Calculated properties

compound; symmetry; system; functional; ħω_p of the lowest plasmon (most conductive polarisation or polarisation average) [eV]
Al3Ga2Pt3Si; Imm2; wavelength: 532, thickness: 10; PBEsol, for the best-conducting or the mean polarisation; 16.60